DFT results

rev-vdW-DF2 gives cyclo[CH2CH2CH2CH2CH2CH2CH2CH2] on the Al/Cu-terminated θ-CuAl2(101) surface (remark: this method missed its lab check on binding energies) a free energy of adsorption with harmonic vibrational contributions at 200 °C and 10 Pa of 0.71 eV, a free energy of adsorption with harmonic vibrational contributions at 300 °C and 10 Pa of 0.95 eV and a free energy of adsorption with harmonic vibrational contributions at 400 °C and 10 Pa of 1.19 eV. r²SCAN predicts that one additional O atom incorporated in an amorphous Ni50Zr50 matrix (averaged over structural models) (remark: not checked against measurements; a site's energy may be too low, if the glass itself settled; a most stable site has a host atom moved to another place, and a lower one may have been missed; a learned potential made the glass) has a zero-point correction to the solution energy at the most stable site (from triplet O2 gas) of 0.02 eV and a zero-point vibrational energy correction to the activation energy of diffusion of -0.02 eV. PBEsol on HSE06 geometries gives the Y-Nb pair (YZr–NbZr) in baddeleyite (ZrO2) (charge -1, spin 1/2, about C1 symmetry, nucleus: Y with 7 O at 2.18 to 2.37 Å, part of the defect, 3.33 Å from the atom with the most spin) (remark: hardly checked against measurements for such a metal; the isotropic part lacks core polarization) an A_iso(⁸⁹Y) of -1.11 MHz and an anisotropic ⁸⁹Y hyperfine parameter b (A∥ = a + 2b) of -0.18 MHz. HSE predicts that V_O near the SiO2/Si(110) interface (a-SiO2 side, 3.4 Å from interface 2, site with 2 Si nearest neighbors) (remark: one site in one model; one charge is only metastable; its rebonding leaves an atom further out short of a bond; this method missed its lab check; includes rebonding) has a ΔQ = (Σ mi ΔR_i²)^½ between charge states +2 and 0 of 14.4 amu^½ Å. ωB97X-D3(BJ) gives the gas-phase protolysis TaH3Cp2 + PH3 → TaH2(PH2)Cp2 + H2 a r_Ta–P (new bond in product 1) of 2.56 Å, a Ta-P Mayer BO (bond formed, product 1) of 1.05, a q_Hirshfeld(Ta) in product 1 of 0.29 e, a new H-H bond length (product 2) of 0.76 Å and a Mayer bond order between the two newly bonded H atoms of the second product of 1.00. LAK ΔSCF on r2SCAN geometries predicts that an O atom (neighbours Zn at 1.87 Å (which has 4 O), Zn at 1.91 Å (4 O), Zn at 2.01 Å (4 O), Zn at 2.02 Å (4 O)) in amorphous Ga-Zn mixed oxide with a molar Ga-to-Zn ratio of 1:5 (sample 6, generated by quenching, no defect introduced) (remark: not checked against measurements; a learned potential made the glass) has a ΔBE(O 1s) relative to the O mean in the defect-free film of 0.14 eV. r2SCAN+rVV10 gives w-Al0.67Sc0.33N with 2.08% of the anion sites occupied by C and 2.08% by O (stress-free, single Al32Sc16CN46O special quasirandom structure, lowest-barrier path found without constraints for polarization reversal in 48 formula units) a saddle-point volume per cation site of 23.24 Å3, a c/a at the transition state of 1.508 and a computed band gap Eg (at the transition state) of 2.82 eV. PBEsol on HSE06 geometries predicts that an O vacancy with added H and F (charge +2; 0.1 Å into the amorphous Al2O3 from the interface; nearest its centre are F at 0.6 Å, H at 1.4 Å and Al at 2.0 Å) in a stack of amorphous Al2O3/amorphous InGaZnO4 heterostructure (remark: atoms' shifts narrowly missed their lab check; one small model of the interface; includes a wider rearrangement of the stack) has an initial-state Al 2p binding energy shift due to the defect, for a single atom 2.0 Å from the defect centre of 0.62 eV, an initial-state O 1s binding energy shift due to the defect, for a single atom 2.1 Å from the defect centre of 1.57 eV, an initial-state In 3d binding energy shift due to the defect, for a single atom 2.4 Å from the defect centre of 0.70 eV, an initial-state O 1s binding energy shift due to the defect, for a single atom 2.4 Å from the defect centre of 0.53 eV, an initial-state In 3d binding energy shift due to the defect, for a single atom 2.5 Å from the defect centre of 0.19 eV and an initial-state O 1s binding energy shift due to the defect, for a single atom 2.6 Å from the defect centre of 0.13 eV. r2SCAN+rVV10 predicts that a free-standing (001) film of 6 cation layers cut from monoclinic (P21/c) ZrO2 (2×1 cell, bare, doped with 1 Si for Zr per 54 Å² cell, dopants in the second cation layer) (remark: not checked against measurements; the k-mesh can miss a band edge) has an ionization energy of the surface near the dopants of 7.86 eV, an ionization energy I of the face farther from the dopants of 8.11 eV, an EEA at the dopant-side face of 3.75 eV, a χ (surface far from the dopants) of 4.01 eV and a computed band gap Eg (counting any surface states) of 4.10 eV. HSE06 ΔSCF on r2SCAN+rVV10 geometries predicts that an N atom (in a molecule with no bond to the surface; bonded to 2 C and Hf; accepting an H bond from N; one of 4 alike) of intact adsorbed Hf(NEtMe)4 on (0001)-oriented β-Si3N4 with surface concentrations of 6.0 × 10¹⁴ NH2/cm² and 6.0 × 10¹⁴ NH/cm² (surface coverage 0.67 nm⁻²) (remark: its lab check passed, but had no case like this) has a N 1s core ionization energy (relative to the vacuum level of the surface with no adsorbate, calibrated using one experimental peak) of 402.14 eV and a N 1s core-level shift with respect to the substrate line of 1.70 eV. PBE0-D3(BJ) on r2SCAN+rVV10 geometries gives the reaction Nb-O + HBr → Nb-Br + H-O of one molecule with one Nb-O bond in Nb2O5 in the amorphous state (scission of a representative 2.01 Å bond, with 5 O around the attacked niobium and 2 Nb subtending 141° at the leaving oxygen) (remark: a learned potential made the glass) a computed HOMO–LUMO gap at Γ of the initial molecule-free cell of 5.09 eV. r2SCAN on r2SCAN+rVV10 geometries predicts that the reaction Mg-O + NH3 → Mg-NH2 + H-O of one molecule with one Mg-O bond in amorphous MgSiO3 (at one 1.96 Å bond picked as typical, with the attacked Mg bonded to 4 O, and the leaving O to 1 Si and 3 Mg at angles of 90°, 95° and 156° to the bond) (remark: barely checked against measurements; a learned potential made the glass; other bonds change too; probably about 0.2 eV too low, to judge by coupled cluster on molecules; the search is unsure in glasses with a metal; the attacked bond doesn't fully break) has a ΔE‡ (relative to the separated gas molecule and glass) of 2.39 eV and a barrier to reaction from the molecule's energetically most favourable state beside the bond of 1.39 eV. DD-r2SCAN predicts that Ge-site Os (OsGe) in rutile GeO2 [P4_2/mnm, No. 136] (global-minimum configuration found for each charge state) (remark: the spin is unsure; not checked against measurements) has an Ω_rel for q = +1 with EF at the valence-band maximum of 5.3 Å3 and a relaxation volume ΔV_rel of the +1 charge state, Fermi energy at the conduction band edge of 13.7 Å3. r2SCAN+rVV10 predicts that substitutional P on the W site in freestanding 2H-WS2 monolayer (remark: a lower bound, as the guest's own compounds aren't counted; not checked against measurements) has a zero-charge formation energy under tungsten-rich conditions, with phosphorus from black phosphorus of 5.33 eV and a zero-charge formation energy under sulfur-rich conditions, with phosphorus from black phosphorus of 2.78 eV. r²SCAN predicts that interstitial Y in Ta5N6 [P63/mcm] (remark: not checked against measurements; the ideal crystal is unstable in this method) has an Y defect formation energy (reference: elemental bulk Y) of -0.05 eV. LAK ΔSCF on r2SCAN geometries gives a Zn atom (with a share of the trapped electrons; neighbours O at 1.93, 1.98 and 2.07 Å; nearest metal Zn at 2.43 Å; 1.5 Å from the defect) at an O vacancy (charge 0; the missing O was bonded to 1 In and 3 Zn; nearest metals Zn at 1.3 Å, Zn at 1.5 Å, Zn at 2.1 Å, In at 2.6 Å and In at 3.4 Å) in amorphous In-Zn mixed oxide with a molar In-to-Zn ratio of 1:5 (remark: not checked against measurements; a learned potential made the glass; includes a lasting rearrangement of the glass) a ΔBE(Zn 2p) relative to the Zn mean in the defect-free film of -0.28 eV. HSE06 ΔSCF on r2SCAN geometries gives the Ti-Ca pair (TiHf–CaHf) in baddeleyite-type HfO2 (charge -2, atom: Ca with 7 O at 2.20 to 2.42 Å, part of the defect) (remark: such values missed their lab check, which had only other elements) a Ca 2p core-level binding energy shift relative to substitutional Ca on the Hf site in charge state -2 of 0.26 eV. TASK on r2SCAN+rVV10 geometries predicts that Sb-doped 2H-MoTe2 (P63/mmc, 6.25% of Te sites substituted, 1.6×10²¹ cm⁻³) (bulk layered structure, periodically repeated neutral impurities, r2SCAN+rVV10 lattice of the pure host, spin-orbit coupling not included) (remark: not checked against measurements) has a rigid-band EV − EF of the undoped host at the same hole density of 0.224 eV and an electronic density of states at EF from the undoped band structure, held rigid with the same number of valence band holes of 1.6e+22 per eV per cm³. PBEsol on HSE06 geometries gives an O vacancy (charge 0; 1.1 Å into the amorphous HfO2 from the SiO2/HfO2 interface nearest the channel's upper face; nearest its centre are Hf at 2.0 Å, Hf at 2.1 Å and Hf at 2.2 Å) in a stack of HfO2/SiO2 on a (001)-oriented silicon substrate (remark: atoms' shifts narrowly missed their lab check; one small model of the interface) an initial-state Hf 4f binding energy shift due to the defect, for a single atom 2.0 Å from the defect centre of 0.01 eV, an initial-state Hf 4f binding energy shift due to the defect, for a single atom 2.1 Å from the defect centre of 0.03 eV, an initial-state Hf 4f binding energy shift due to the defect, for a single atom 2.2 Å from the defect centre of -0.10 eV, an initial-state O 1s binding energy shift due to the defect, for a single atom 2.5 Å from the defect centre of 0.16 eV, an initial-state O 1s binding energy shift due to the defect, for a single atom 2.6 Å from the defect centre of 0.10 eV and a defect-induced initial-state O 1s binding-energy shift for one atom 2.8 Å from the defect center (lower-valued of 2 site types at that distance) of 0.00 eV. PBEsol on r2SCAN+rVV10 geometries predicts that an isolated slab with 8 metal-atom layers built from bulk ferroelectric Pca21 Hf0.5Zr0.5O2 in the (011) orientation (polar axis ∥ c, Hf–Zr alternating planes, +1.5% biaxial strain, 1(OH⁻ on +P face + H⁺ on −P face) per 39 Å²) (remark: not checked against measurements; the bare film is only metastable) has a total-energy change per pair of compensating surface charges, relative to the bare film, with H2O consumed (negative if favored) of -3.034 eV. collision-limit rate theory on PBE0-D3(BJ)//ωB97X-D3(BJ) gives the gas-phase protolysis Hf(NH2)F3 + NH3 → Hf(NH2)2F2 + HF (remark: the same calculation in ωB97M-V missed its lab check on rates; no saddle was found, and the real rate may be far lower) a log10 of an upper limit on the rate constant (cm³ molecule⁻¹ s⁻¹) at 100 °C in the high-pressure limit of -24.7, a log10 of an upper limit on the rate constant (cm³ molecule⁻¹ s⁻¹) at 200 °C in the high-pressure limit of -21.4, a log10 of an upper limit on the rate constant (cm³ molecule⁻¹ s⁻¹) at 300 °C in the high-pressure limit of -19.2 and a log10 of an upper limit on the rate constant (cm³ molecule⁻¹ s⁻¹) at 400 °C in the high-pressure limit of -17.7. RPBE//r2SCAN+rVV10 predicts that the reaction Sr(C2H5)* + F* + Zn(C2H5)2(g) → Sr(C2H5)2* + ZnF(C2H5)(g) at a top Sr atom (originally bonded to 7 F) on SrF2 surface with (111) orientation (lateral cell area of 1.29 nm²) (remark: not checked against measurements) has a ligand-uptake reaction energy of 2.31 eV. r²SCAN gives an O atom (bonded to 1 Ga and 2 Zn; to 1 Ga and 3 Zn without the defect; 3.45 Å from the defect) at interstitial H (charge -1; as a hydroxyl; nearest metals Zn at 2.2 Å, Zn at 2.4 Å, Zn at 2.4 Å, Zn at 2.5 Å and Zn at 2.6 Å) in amorphous Ga-Zn mixed oxide with a molar Ga-to-Zn ratio of 1:2 (remark: not checked against measurements; a learned potential made the glass; metals trap two of the electrons, and in HSE06 such forms are almost never as stable as charge +1; includes a lasting rearrangement of the glass; without the cell's charged background, about 0.2 eV higher per unit of positive charge; with the core hole its sign may differ) an O 1s BE shift (initial state only) vs. mean O BE of the defect-free film of -0.59 eV and an initial-state ΔBE(O 1s) vs. the same atom without the defect of -0.06 eV. r2SCAN+rVV10 with HSE06 band edges gives Ga-site Cd (CdGa) in ordered Ga0.5Al0.5Sb [P-4m2, No. 115] (chemically ordered alloy, growth conditions giving the lowest formation energy, Δμ(Cd) = 0 eV, Δμ(Ga) = -0.25 eV with respect to elemental Cd and Ga) (remark: not checked against measurements) a formation energy at the VBM for charge state -1 of 0.83 eV and a formation energy for EF in the middle of the band gap of 0.28 eV.